First-principles data

compound; system; functional; remark; result
amorphous Na2Si2O5; reaction Na-O + HF → Na-F + H-O of one molecule with one Na-O bond, at one 2.23 Å bond picked as typical, with the attacked Na bonded to 5 O, and the leaving O to 1 Si and 3 Na at angles of 97°, 97° and 134° to the bond; r2SCAN+rVV10; "this method missed its lab check on reaction energies; a learned potential made the glass; other bonds change too; the search is unsure in glasses with a metal; the molecule falls apart with no barrier; the attacked bond doesn't fully break"; energy of the product minus that of the free molecule plus the empty glass -1.01 eV
CH2NC* → CH2* + CN* on Ni/Si-terminated NiSi(111); -; optB88-vdW//rev-vdW-DF2; not checked against measurements; energy of reaction with all species adsorbed separately -0.32 eV